Simulation summary

MnP-type platinum monosilicide was studied in GGA-PBEsol, where its longest Pt bond length in the first coordination shell equals 2.899 Å.

Within r²SCAN+D3(BJ), PdPtSe₄ (C2/m, no. 12) (biaxial ε∥ = +1.5%, (100) plane) is found to have a longest Pt bond length in the first coordination shell of 2.525 Å and a strain along the (100) plane normal of -2.284 %.

PtRhIrTi (Pmmm, no. 47) (uniaxially strained by +1.5% along [100]) was studied in r²SCAN, where its longest Pt bond length in the first coordination shell equals 2.740 Å and its average lateral strain equals -0.463 %.

Within r²SCAN, Pt₆VTa (Cmmm, no. 65) (biaxial ε∥ = +1.6%, (001) plane) is found to have a longest Pt bond length in the first coordination shell of 2.822 Å and a strain along the (001) plane normal of -1.053 %.

Within r²SCAN, MoPt2-type Pt₂V (biaxial ε∥ = +1%, (001) plane) is found to have a longest Pt bond length in the first coordination shell of 2.809 Å and a strain along the (001) plane normal of -0.855 %.

Pt₃NiTa₆ (Amm2, no. 38) (biaxial ε∥ = +1.5%, (100) plane) was studied in GGA-PBEsol, where its longest Pt bond length in the first coordination shell equals 3.293 Å and its strain along the (100) plane normal equals -1.254 %.

Fe2Pd4CuPt (Cmmm) (at 8 GPa) was studied in r²SCAN, where its longest Pt bond length in the first coordination shell equals 2.722 Å and its ΔV/V equals -3.758 %.

Within r²SCAN, Pt2InF8 (C2/m) (+3% biaxial strain in the (010) plane) is found to have a longest Pt bond length in the first coordination shell of 2.048 Å.

Pd₈Pt₂NbTa (C2/m, no. 12) (uniaxially strained by +1.5% along [100]) was studied in r²SCAN, where its longest Pt bond length in the first coordination shell equals 2.810 Å and its average lateral strain equals -0.559 %.

Within r²SCAN, Pt₃Mo (Pmmn, no. 59) (biaxial ε∥ = -1.6%, (100) plane) is found to have a longest Pt bond length in the first coordination shell of 2.823 Å and a strain along the (100) plane normal of 1.328 %.

MgPt5 (Cmmm) (+1.5% uniaxial strain along [100]) was studied in r²SCAN, where its longest Pt bond length in the first coordination shell equals 2.898 Å.